Simulation summary

- NiAs-type CuSn in P6$_{3}$/mmc, r2SCAN-optimized geometry: PBEsol + Boltzmann transport with a constant mean free path (remark: the same calculation in r2SCAN missed its lab check) apparent carrier density from the size of the mean Hall coefficient at 295 K 9.80 ×10²² cm⁻³, Hall mobility at 295 K per nm of mean free path 0.708 cm²/(V s)
- hydrogen-passivated Si(100)-2×1 surface with a single H on every dimer atom, I atom (in H2ISi; bonded to Si) of the adsorbed product of the step Si-H* + SiH2I2 → Si-SiH2I* + HI, coverage 0.85 × 10¹⁴ cm⁻²: r2SCAN ΔSCF on r2SCAN+rVV10 geometries (remark: not checked against measurements; the product may have lower forms) core-level I 3d5/2 binding-energy shift (relative to I bonded to Si in gaseous SiH2I2) -1.86 eV, initial-state part of the I 3d5/2 shift (relative to I bonded to Si in gaseous SiH2I2) -0.29 eV, final-state (screening) part of the I 3d5/2 shift (relative to I bonded to Si in gaseous SiH2I2) -1.57 eV
- gas-phase reaction [Ba(OH)2]2 → 2 Ba(OH)2: CCSD(T)//PBE0-D3(BJ) (remark: not checked against measurements) dissociation enthalpy at 298 K 220.4 kJ/mol
- the gas-phase ion-pair formation e⁻ + Si(vinyl)2 → Si(vinyl)⁺ + C2H3⁻ + e⁻: PBE0-D3(BJ)//ωB97X-D3(BJ) (remark: not checked against measurements) thermochemical threshold energy at 0 K 9.85 eV
- interstitial boron just below the rhodium (111) surface, B: 1.8 at./nm², strongest-binding site 2.15–4.3 Å deep: rev-vdW-DF2 height of B above the clean surface's top atoms -3.21 Å, distance from B to the nearest Rh 2.03 Å, Bader charge of B 0.35 e
- CuAu-I ordered InGaAs2 in P-4m2, vacancy of As next to a vacancy of Ga, In and Ga in alternate (001) planes (the real alloy is mostly random), charge 0: DFT (r2SCAN) Bader charge of As (mean over 2 atoms 4.3 Å from the defect's centre) -0.69 e, Bader charge of Ga (mean over 2 atoms 4.3 Å from the defect's centre) 0.64 e, Bader charge of In (mean over 2 atoms 5.1 Å from the defect's centre) 0.69 e, Bader charge of Ga (one atom 5.2 Å from the defect's centre) 0.65 e, Bader charge of As (one atom 5.4 Å from the defect's centre) -0.69 e
- bulk GaF3 in R-3c, etch reaction GaF3(s) + 3 HCOOH(g) → Ga(HCOO)3(g) + 3 HF(g): RPBE//r2SCAN+rVV10 (remark: only r2SCAN+rVV10 has a lab check's verdict) overall reaction energy per atom removed 1.04 eV
- the aqueous cleavage of the Si-O bond of Si(OSiH3)2(CH3)-OSiH3 (a cluster model of a low-k organosilicate) by HF, 3 further explicit waters, etchant at 1 mol/L, associative path: ωB97M-V/SMD//B3LYP-D4 (remark: this method missed its lab check) electronic energy of the reactant complex relative to the separated reactants -21.9 kJ/mol, electronic energy of the first transition state relative to the separated reactants (Si-F forms and 2 H transfers) 5.6 kJ/mol, electronic energy of the intermediate relative to the separated reactants (adduct) -0.9 kJ/mol, electronic energy of the second transition state relative to the separated reactants (Si-O breaks and H transfer) -0.1 kJ/mol, electronic energy of the product complex relative to the separated reactants -39.3 kJ/mol
- the reaction Mo((CH3)3CN)2(N(CH3)2)2* → Mo((CH3)3CN)2(N(CH3)2)* + N(CH3)2* on Mo(110) precovered with 9.1 NH per nm², 1.75 nm² cell: RPBE//rev-vdW-DF2 (remark: the layer rearranges into a higher form than its reference, and a lower one may exist; it binds differently on the clean surface) energy of the transition state less that on the clean surface, both relative to the gas 4.29 eV
- rutile GeO2 in P42/mnm, N on O's site, charge +2, spin 1/2, about C1 symmetry, nucleus: O with 3 Ge at 1.86 to 1.90 Å, 2.49 Å from the atom with the most spin: PBEsol on HSE06 geometries (remark: this charge is never the stable one) isotropic ¹⁷O hyperfine coupling a -1.68 MHz, axial ¹⁷O hyperfine coupling b (A∥ = a + 2b) -3.84 MHz, quadrupole coupling eQVzz/h of ¹⁷O 7.38 MHz, net spin on the atom (in its Voronoi cell) 0.020 electrons
- hydroxylated β-Ga2O3(010), with 5.8 terminal OH and 5.8 bridging OH per nm², after replacing 2.9 OH per nm² by F, 1.37 nm² cell: r2SCAN+rVV10 highest occupied level of the slab's upper half (relative to vacuum) -7.64 eV, lowest unoccupied level of the slab's upper half (relative to vacuum) -4.20 eV
- a-HfO$_{2}$ with a surface OH coverage of 6.7 per nm², reaction HfCp(NMe2)3 → Hf(C5H5)(NMe2)2* + NMe2* (HfCp(NMe2)3 = (cyclopentadienyl)tris(dimethylamido)hafnium), 1.19 nm² surface unit cell: ωB97M-V//r2SCAN+rVV10 (remark: not checked against measurements; one patch of a glass that a learned potential made; the path is probably at a poor site) reaction energy (from the separated reactants to the adsorbed products, with the surface annealed) -1.53 eV